cubic AgBr(111) deposited on cubic InP(111)A, fit 4 by r²SCAN+rVV10 with HSE06 band edges → VBM of AgBr relative to InP -0.746 eV, CBM of AgBr relative to InP -0.184 eV
cubic Y2Ti2O7(110) deposited on monoclinic Cu2SiS3(010) by r²SCAN+rVV10 with HSE06 band edges → VBM of Y2Ti2O7 relative to Cu2SiS3 -2.78 eV, CBM of Y2Ti2O7 relative to Cu2SiS3 -0.789 eV